Computed values

| Crystal | Space group | System | Functional | Surface energy per unit area [J m-2] |
|---|---|---|---|---|
| (102) Ga2Ni surface | I4/mmm | no spin | r²SCAN+rVV10 | 1.6 |
| (001) ScSbTe3 surface | Pnma | - | r²SCAN+rVV10 | 0.2 |